{"formula": "HfO₂ in space group Pca2₁ (No. 29)", "case": "(101) film, ε_biax = +2%, homogeneous ferroelectric switching with a tetragonal intermediate structure", "xc": "HSE06 on r2SCAN+rVV10 geometries", "computed VBM–CBM gap (at the transition state) [eV]": 6.27}